Simulation summary

crystal, space group, system, method, result
FeHgSb2, P-3m1, -, PBEsol, atomic volume 21.5 Å3/atom
TaNbSi2C4, #156, superlattice with a 1 + 1 repeat, rSCAN, electronic density of states near the Fermi level (within about 0.4 eV) 0.341 states/eV per atom